Calculated properties

Ta$_{2}$MoReS$_{4}$Te$_{4}$ [Pm, no. 6] was studied in r2SCAN+rVV10 (remark: doubtful), where its DOS near E$_{F}$ (about ±0.4 eV) equals 0.253 states/eV per atom.
Within GGA-PBEsol, MoTi [Pm$\bar{3}$m, no. 221] is found to have a DOS near E$_{F}$ (about ±0.4 eV) of 1.434 states/eV per atom.
PtNi$_{3}$Si$_{4}$ [Pmc2$_{1}$, no. 26] was studied in GGA-PBEsol, where its DOS near E$_{F}$ (about ±0.4 eV) equals 0.277 states/eV per atom.
Within r2SCAN meta-GGA, neutral Va$_\text{Fe}$ in L12 Fe$_{3}$Ge (32-atom cell) is found to have a DOS near E$_{F}$ (about ±0.4 eV) of 0.538 states/eV per atom, a spin polarization near the Fermi level of -5.87 %, a net magnetic moment of the simulation cell (spin only) of 58.6 Bohr magnetons and a maximum local spin moment of 2.734 Bohr magnetons.
Within GGA-PBEsol, SnSi$_{2}$Ge$_{3}$ [P3m1, no. 156] is found to have a DOS near E$_{F}$ (about ±0.4 eV) of 0.063 states/eV per atom.
Within GGA-PBE, Zr$_\text{Hf}$ in Hf$_{3}$NbN$_{4}$ [Pm$\bar{3}$m, no. 221] (8.33% Zr) is found to have a DOS near E$_{F}$ (about ±0.4 eV) of 0.391 states/eV per atom.
Neutral Va$_\text{Pd}$ in palladium (Pd) (27-atom cell) was studied in DFT-LDA (remark: doubtful), where its DOS near E$_{F}$ (about ±0.4 eV) equals 1.522 states/eV per atom.
Within vdW-DF-cx, Hg$_\text{Cd}$ in LiCdC$_{12}$ [P6/mmm, no. 191] (1 in 4) is found to have a DOS near E$_{F}$ (about ±0.4 eV) of 0.127 states/eV per atom.
Sn$_\text{Ge}$ (next to 1 Ge and 3 Si) in Ge$_{3}$Si$_{3}$C$_{2}$ [P3m1, no. 156] (1 in 12) was studied in GGA-PBE, where its DOS near E$_{F}$ (about ±0.4 eV) equals 0.181 states/eV per atom.
Within r2SCAN meta-GGA, Ta$_\text{Th}$ in ThIr$_{2}$ [Fd$\bar{3}$m, no. 227] (1 in 8) is found to have a DOS near E$_{F}$ (about ±0.4 eV) of 0.830 states/eV per atom.
Within r2SCAN meta-GGA, Hf$_{2}$CN [P4/mmm, no. 123] is found to have a DOS near E$_{F}$ (about ±0.4 eV) of 0.200 states/eV per atom.
Within GGA-PBEsol, Ga2Al2N2AsP [P2] (remark: doubtful) is found to have a DOS near E$_{F}$ (about ±0.4 eV) of 0.085 states/eV per atom.
Within GGA-PBEsol, Al$_\text{Si}$ (site 3 of 6) in Si$_{6}$CGe$_{5}$ [Cm, no. 8] (1 in 18) is found to have a DOS near E$_{F}$ (about ±0.4 eV) of 0.116 states/eV per atom.
Si$_\text{Al}$ (site 2 of 2) in NbNiAl$_{2}$ [I$\bar{4}$m2, no. 119] (1 in 18) was studied in GGA-PBE, where its DOS near E$_{F}$ (about ±0.4 eV) equals 0.809 states/eV per atom.
Within vdW-DF, neutral Va$_\text{C}$ (site 2 of 2) in Ta$_{2}$TiC$_{3}$ [Immm, no. 71] (30-atom cell) is found to have a DOS near E$_{F}$ (about ±0.4 eV) of 0.310 states/eV per atom.
Within DFT-LDA, Co$_{4}$GeSi$_{3}$ [Amm2, no. 38] is found to have a DOS near E$_{F}$ (about ±0.4 eV) of 0.768 states/eV per atom, a spin polarization near the Fermi level of -3.47 % and a maximum local spin moment of 0.294 Bohr magnetons.
Within GGA-PBE, Zn substituting for Al in ScAlAs2 [R-3m] (1 in 7) is found to have a DOS near E$_{F}$ (about ±0.4 eV) of 0.224 states/eV per atom.
Ti$_{3}$Co$_{2}$PtGeSi$_{2}$ [Amm2, no. 38] was studied in GGA-PBE, where its DOS near E$_{F}$ (about ±0.4 eV) equals 0.781 states/eV per atom and its enthalpy of mixing ΔH$_{mix}$ from the P31m end members Ti$_{3}$Co$_{3}$GeSi$_{2}$ and Ti$_{3}$Pt$_{3}$GeSi$_{2}$ equals -1.442 meV atom⁻¹.
Within MS2, FePd$_{3}$Cu$_{3}$Al [P$\bar{4}$m2, no. 115] is found to have a DOS near E$_{F}$ (about ±0.4 eV) of 0.475 states/eV per atom, a spin polarization near the Fermi level of -46.64 % and a maximum local spin moment of 3.239 Bohr magnetons.
Neutral As$_\text{Al}$ in AlGa$_{3}$As$_{4}$ [Pm$\bar{3}$m, no. 221] (32-atom cell) was studied in AM05, where its DOS near E$_{F}$ (about ±0.4 eV) equals 0.490 states/eV per atom.
Within GGA-PBEsol, TiPtSe2Te2 [P-3m1] is found to have a DOS near E$_{F}$ (about ±0.4 eV) of 0.599 states/eV per atom and a maximum local spin moment of 0.000 Bohr magnetons.
Within BLYP, S substituting for N (site 4 of 4) in W3Mo5N8 [P-6m2] (12.5% S) is found to have a DOS near E$_{F}$ (about ±0.4 eV) of 0.503 states/eV per atom.
Within GGA-PBE, HfSc3N4 [Pm-3m] (remark: doubtful) is found to have a DOS near E$_{F}$ (about ±0.4 eV) of 0.148 states/eV per atom.
Ir$_\text{Cu}$ (next to 8 Cu and 4 Ni) in CoNiCu$_{2}$ [P4mm, no. 99] (under -3.6% of biaxial strain in the (001) plane, 1 in 18) was studied in DFT-LDA, where its DOS near E$_{F}$ (about ±0.4 eV) equals 0.877 states/eV per atom, its spin polarization near the Fermi level equals -43.67 %, its net magnetic moment of the simulation cell (spin only) equals 17.89 Bohr magnetons and its maximum local spin moment equals 1.559 Bohr magnetons.
Sb substituting for W in WMoN2 [P63/mmc] (12.5% Sb) was studied in GGA-PBEsol, where its DOS near E$_{F}$ (about ±0.4 eV) equals 0.410 states/eV per atom.
A neutral W vacancy in NbWSSe3 [P3m1] (24-atom cell) was studied in GFN1-xTB (tight binding), where its DOS near E$_{F}$ (about ±0.4 eV) equals 0.873 states/eV per atom.
Neutral H$_\text{i}$ in platinum (Pt) (27-atom cell) was studied in r2SCAN meta-GGA, where its DOS near E$_{F}$ (about ±0.4 eV) equals 1.415 states/eV per atom.
Mn2Co2N [Cmmm] was studied in DFT-LDA, where its DOS near E$_{F}$ (about ±0.4 eV) equals 1.026 states/eV per atom, its spin polarization near the Fermi level equals 13.12 % and its maximum local spin moment equals 2.157 Bohr magnetons.
Within GGA-PBEsol, neutral Va$_\text{Sb}$ in CaMn$_{2}$Sb$_{2}$ [P$\bar{3}$m1, no. 164] (under -2.4% of biaxial strain in the (0001) plane (on the ordered crystal's own axes), 30-atom cell) (remark: doubtful) is found to have a DOS near E$_{F}$ (about ±0.4 eV) of 0.470 states/eV per atom and a spin polarization near the Fermi level of 0.86 %.
P$_\text{S}$ (next to 3 Ta) in TaWS$_{4}$ [P$\bar{6}$m2, no. 187] (under +1% of biaxial strain in the (0001) plane, 25% P) was studied in DFT-LDA (remark: doubtful: the average over energy may be far from the value at the Fermi level itself, and can even change the other way), where its DOS near E$_{F}$ (about ±0.4 eV) equals 0.405 states/eV per atom.
Within r2SCAN meta-GGA, neutral Au$_\text{Pd}$ in PdAuAg$_{6}$ [P4/mmm, no. 123] (32-atom cell) is found to have a DOS near E$_{F}$ (about ±0.4 eV) of 0.238 states/eV per atom.
Within GGA-PBE, ZrHf$_{5}$C$_{3}$N$_{3}$ [Cm, no. 8] is found to have a DOS near E$_{F}$ (about ±0.4 eV) of 0.243 states/eV per atom and an enthalpy of mixing ΔH$_{mix}$ from the C2/m end members ZrHf$_{5}$N$_{6}$ and ZrHf$_{5}$C$_{6}$ of -59.77 meV atom⁻¹.